{"compound": "bare InP(110) surface", "system": "N atom (bonded to 3 H, and to In of the surface) of intact adsorbed NH3, θ = 0.68 nm⁻²", "method": "r2SCAN on r2SCAN+rVV10 geometries", "atoms-in-molecules (AIM) charge on N in the ground state [e]": -1.27, "Bader charge of N with the core hole (hole charge included) [e]": -1.28, "change in adsorbate Bader electron population from the ground state to the core-hole state (overestimates electron transfer)": 0.30}
{"compound": "2H-AlN", "system": "complex formed by an Al vacancy defect and a Ga atom occupying an Al lattice site, charge 0, spin 3/2, about Cs symmetry, nucleus: Al with 4 N at 1.86 to 1.89 Å, 3.76 Å from the atom with the most spin, mean of 2 alike", "method": "r2SCAN on HSE06 geometries", "remark": "the isotropic part lacks core polarization", "²⁷Al isotropic hyperfine coupling constant [MHz]": -8.35, "axial part b of the aluminum-27 hyperfine interaction (A∥ = A_iso + 2b) [MHz]": 0.38}
{"compound": "polar orthorhombic (Pca21) Hf0.5Zr0.5O2 with Gd on 12.5% of the cation sites and compensating vacancies on 3.12% of the O sites", "system": "(001) film at +2% biaxial strain, one quasi-random Hf14Zr14Gd4O62 cell, uniform polarization reversal with the polar and spacer layers swapping roles", "method": "HSE06 on r2SCAN+rVV10 geometries", "remark": "4f levels left out", "calculated E_gap (at the transition state) [eV]": 5.39}
{"compound": "bond scission of adsorbed COOH that gives COH* and O* on iridium (100)", "method": "r2SCAN+rVV10//rev-vdW-DF2", "remark": "not checked against measurements", "ΔrE for separately adsorbed species [eV]": 0.19}
{"compound": "tetragonal P42/nmc ZrO2 co-doped with Sc on 6.25% of cation sites and Cl on 3.12% of anion sites", "system": "unstressed, disorder represented by a single Zr30Sc2O62Cl2 quasirandom cell", "method": "r2SCAN", "remark": "the same calculation in r2SCAN+rVV10 missed its lab check; the tetragonal cell is distorted, and is tetragonal only on average; linear only in small fields; functionals disagree widely", "orientationally averaged static dielectric constant, clamped cell": 41.6, "ε_min^S (static, smallest principal value)": 19.8, "intermediate principal clamped static permittivity ε^S": 45.7, "largest principal static dielectric constant at fixed strain": 59.3}
{"compound": "bare β-Si3N4(0001)", "system": "Cl atom (bonded to Ta; Cl-Ta 2.30 Å) of intact adsorbed TaCl5, coverage 0.67 per nm²", "method": "r2SCAN ΔSCF on r2SCAN+rVV10 geometries", "remark": "its lab check passed, but had no case like this; the surface is metastable, as it has a lower form; partly dissociated, with a bond stretched by over 18%; less sure, as electrons probably drifted into a level that the hole pulls down", "EB(Cl 2p3/2) (adsorbate-free surface E_vac = 0, calibrated to one experimental line) [eV]": 205.05}
{"compound": "GaAs", "space_group": "F-43m", "system": "Sn on Ga's site at the Ga core of the 90° Shockley partial, Burgers vector 1/6⟨112⟩, line along ⟨110⟩, glide plane (111), core structure: glide set, with the double-period reconstruction, one defect per 16.0 Å of line", "method": "r2SCAN", "distance between Sn and its closest neighboring atom at the core, charge +1 [Å]": 2.61, "net atomic charge of Sn at the dislocation core from Löwdin population analysis, charge state +1 [e]": 0.39, "separation between the most favourable binding site and the centre of the dislocation core in charge state +1 [Å]": 2.9, "excess Voronoi volume of its most stable site in the clean dislocation core, for charge state +1 [%]": 2.7}
{"compound": "(111) FeAl surface", "space_group": "Pm-3m, no. 221", "system": "16.4 Å slab model cleaved along a stepped path, 4.02 Å by 6.96 Å cell, Fe atom 0.78 Å deeper than the atom nearest the vacuum", "method": "r2SCAN", "remark": "a lower, probably false magnetic state was set aside", "QTAIM atomic charge [e]": -0.78, "closest Fe–Fe separation [Å]": 2.342}
{"compound": "reaction AlI3* → AlI2* + I* on Al/Sc-terminated Al3Sc(111) precovered with 2.5 (MeCp) per nm²", "system": "periodic surface cell of 2.03 square nanometres", "method": "harmonic transition-state theory on rev-vdW-DF2", "remark": "this method missed its lab check on clean surfaces' barriers; the surface itself rearranges; may include a further rebuilding of the surface; may be too fast, as any rise to the separated fragments isn't counted", "log10 of the reactive sticking probability at 300 °C, assuming no blocking by the layer": 0.0}
{"compound": "β-Ga2O3", "system": "vanadium atom occupying a Ga lattice site, lowest-energy configuration for each charge state", "method": "HSE06", "remark": "its two charges lie on unlike sites or axes; not checked against measurements", "double donor level (2+/+) above Ev [eV]": 1.81, "pressure coefficient of the (+2/+1) transition level relative to the valence band maximum [meV/GPa]": -20, "pressure coefficient of the (+2/+1) transition level relative to the conduction band, as depth below the CBM [meV/GPa]": 66}
{"compound": "amorphous In-Zn-O with In:Zn = 1:2", "system": "Zn atom (neighbours O at 1.94, 1.97 and 2.02 Å; H at 1.68 Å; nearest metal Zn at 2.94 Å; 1.68 Å from the defect) at an O vacancy holding one H (charge +1; as H on metal; the missing O was bonded to 2 In and 2 Zn; nearest metals Zn at 1.9 Å, In at 2.3 Å, Zn at 2.6 Å, In at 2.7 Å and Zn at 3.1 Å)", "method": "r2SCAN ΔSCF", "remark": "not checked against measurements; a learned potential made the glass; without the cell's charged background, about 0.2 eV higher per unit of positive charge", "Zn 2p core-level shift (CLS) from the mean Zn binding energy in the pristine film [eV]": 0.49}
{"compound": "one tin atom incorporated on the titanium sublattice of TiSi at 3.1 Å below the Si/Ti-terminated (210) face", "system": "in the b < c < a setting", "method": "BEEF-vdW on rescaled rev-vdW-DF2 geometries", "remark": "the same calculation in rev-vdW-DF2 missed its lab check on pure metals", "ΔE_sub for host + α-Sn(s) → Sn-substituted host + Ti(s) [eV]": 4.03, "E_segr from a like site at 5.1 Å depth to this site (negative if exothermic) [eV]": -0.63}
{"compound": "one Sr atom on free-standing monolayer h-BN with a four-atom hole (one N and its three neighbours) whose 6 rim atoms each carry one H", "system": "where it lands, in a periodic sheet of 74 atoms", "method": "r2SCAN+rVV10", "top filled electronic level, measured from the vacuum level on the side where the atom sits [eV]": -3.39, "lowest unoccupied molecular orbital (LUMO) energy with respect to the vacuum on the atom's side of the sheet [eV]": -1.74}
{"compound": "interstitial H near the interface of SiO2 on Si(111)", "system": "3.4 Å into the amorphous SiO2 from interface 1, bonded to 1 O at charge +1, bonded to 1 Si at charge -1", "method": "HISS", "remark": "one site in one model; includes a wider rearrangement of the stack; its rebonding leaves an atom further out short of a bond; the same calculation in HSE06 missed its lab check", "(+1/-1) charge transition level above the Si VBM [eV]": 1.41}
{"compound": "polar orthorhombic (Pca21) ZrO2 with Ga on 12.5% of the cation sites and compensating vacancies on 3.12% of the O sites", "system": "clamped to the polar phase's (001) plane at 0% biaxial strain, in its own lowest orientation, one quasi-random Zr28Ga4O62 cell", "method": "r2SCAN", "remark": "not checked against measurements; the best-oriented polar phase is strongly distorted", "shortest pseudocubic lattice parameter [Å]": 5.054, "intermediate edge length of the pseudocubic cell [Å]": 5.090, "largest pseudocubic lattice parameter [Å]": 5.283}
{"compound": "O vacancy with added NH near the interface of nitrided SiO2 on the polar faces of 4H-SiC", "system": "0.9 Å into the amorphous SiO2 from interface 1, the Si face, (0001), of 4H-SiC against nitrided SiO2", "method": "HISS", "remark": "one site in one model; a metastable level in HSE06; the passivant doesn't stay bonded at the defect; includes a wider rearrangement of the stack; its rebonding leaves an atom further out short of a bond; the same calculation in HSE06 missed its lab check", "(+2/+1) charge transition level above the VBM of 4H-SiC [eV]": 1.26, "(+1/0) charge transition level above the VBM of 4H-SiC [eV]": 1.14}
{"compound": "amorphous In-Zn-O with In:Zn = 1:3", "system": "O atom (bonded to 2 In and 1 Zn; 3.46 Å from the defect) at an O vacancy holding two H (charge +2; as one H on metal and a hydroxyl; the missing O was bonded to 3 In and 1 Zn; nearest metals Zn at 1.7 Å, In at 2.0 Å, In at 2.6 Å, In at 3.0 Å and In at 3.6 Å)", "method": "LAK on r2SCAN geometries", "remark": "such values missed their lab check; a learned potential made the glass", "NQCC C_Q for ¹⁷O [MHz]": 4.28}
{"compound": "wurtzite CaO with 4 Be for Ca in 16 formula units", "system": "one quasi-random cell, stress-free, space group P1", "method": "r2SCAN+rVV10", "remark": "not checked against measurements; the wurtzite cell is probably only metastable; the wurtzite cell's phonons weren't tested", "average length of the bonds to calcium [Å]": 2.328, "Ca-site ECoN": 5.2, "average length of the bonds to beryllium [Å]": 1.607, "Be-site ECoN": 3.2}
{"compound": "wurtzite GaN", "space_group": "P63mc", "system": "Sc on Ga's site next to interstitial F, net spin 0 μB at charge +1 and 1 μB at charge 0", "method": "DD-r2SCAN", "remark": "the same atoms are lower as another defect; one charge is never the lowest (negative U)", "mass-weighted atomic displacement between the relaxed +1 and 0 charge states [amu^½ Å]": 6.10, "maximum ionic displacement between the +1 and 0 charge states [Å]": 1.22}
{"compound": "Al8SbAs7", "space_group": "F-43m, no. 216", "system": "Li interstitial, ordered alloy", "method": "DD-RSH-CAM + a hydrogenic model with r2SCAN's band mass", "remark": "a lower state may be missing; this method missed its lab check", "donor level (+/0) above Ev [eV]": 1.75, "donor level (+/0) below Ec [eV]": 0.03}
{"compound": "amorphous InGaZnO_x (In/Ga/Zn molar ratio 1/4/1)", "system": "Ga atom (bonded to 4 O; 3.78 Å from the defect) at an O vacancy (charge 0; the missing O was bonded to 2 Ga and 1 Zn; nearest metals Zn at 1.3 Å, Ga at 1.5 Å, Ga at 2.9 Å, Ga at 3.2 Å and Ga at 3.3 Å)", "method": "r2SCAN", "remark": "not checked against measurements; a learned potential made the glass; with the core hole its sign may differ", "initial-state Ga 1s core-level shift (CLS) from the mean Ga binding energy in the defect-free film [eV]": 0.42, "initial-state ΔBE(Ga 1s) vs. the same atom without the defect [eV]": -0.04}
{"compound": "Cr(C2H8N2)(OH)(H2O)3²⁺ (aq)", "system": "octahedral, quartet, ligand bound by 2 amine N; ligand, in any protonation state: ethylenediamine", "method": "B3LYP-D4/C-PCM with no outer waters", "O–H bond length of the H with the most positive partial charge [Å]": 0.973, "zero-point energy correction [kJ/mol]": 536.2, "CN(Cr)": 6}
{"compound": "reaction Co(EtCp)* → Co* + (EtCp)* on Co/Si-terminated CoSi2(110)", "method": "harmonic transition-state theory on r2SCAN+rVV10//rev-vdW-DF2", "remark": "the same calculation in rev-vdW-DF2 missed its lab check on barriers", "log10 of the forward rate constant in s⁻¹ at 200 °C": 8.4, "log10 of the forward rate constant in s⁻¹ at 300 °C": 9.2, "log10 of the forward rate constant in s⁻¹ at 400 °C": 9.8, "log10(k_rev/s⁻¹) at 300 °C, per site at unit coverages": 6.0}
{"compound": "GaAl3P4", "space_group": "P-43m, no. 215", "system": "Ba atom occupying a Ga lattice site, ordered alloy", "method": "HSE06", "nearest-neighbour Ba–P distance, charge state +1 [Å]": 2.86, "off-center displacement of Ba (charge state +1) [Å]": 0.76, "nearest-neighbour Ba–P distance, charge state 0 [Å]": 2.85, "off-center displacement of Ba (charge state 0) [Å]": 0.66, "nearest-neighbour Ba–P distance, charge state -1 [Å]": 2.88, "off-center displacement of Ba (charge state -1) [Å]": 0.35}